Calculations on Cu₂GeSe₄Sr [Ama2] with DD-r2SCANH with spin-orbit coupling yield a DD-r²SCANH E_g(min. direct) − E_g(fundamental) of 0.14 eV.

Calculations on Mg₃Te₄Zn [I-42m] with DD-r2SCANH with spin-orbit coupling yield a DD-r²SCANH E_g(min. direct) − E_g(fundamental) of 0.00 eV.

With DD-r2SCANH with spin-orbit coupling, we obtain for CaN₄Ta₂ [Ama2] a DD-r²SCANH E_g(min. direct) − E_g(fundamental) of 0.18 eV.

With DD-r2SCANH with spin-orbit coupling, we obtain for MgCd4O5 [P3m1] a DD-r²SCANH E_g(min. direct) − E_g(fundamental) of 0.00 eV.